Formula & Symmetry & System & Theory & Remark & Substitution energy E$_{sub}$ [eV] \\
\hline
ZrTaN$_{3}$ & Pnma, #62 & Hf$_{Ta}$ center, 1 in every 8 substituted & PET-OMat-S+D3(BJ) (machine-learned potential) & - & -0.23 \\
CuAlSeTe & I212121 & Bi substituting for Se, 1 in 8 & DFT-HSE06 & doubtful: it includes the strain energy of another functional's geometry & 2.73 \\
KDP-type H$_{6}$AsNO$_{4}$ & - & C$_{N}$ center, 1 in every 4 substituted & DFT-PBEsol & doubtful: the cell's symmetry or starting geometry may have kept it from a lower structure & 4.94 \\
α-PbO2-type germania & - & Se$_{O}$ center, 1 in every 16 substituted & DFT-PBEsol & - & 6.34 \\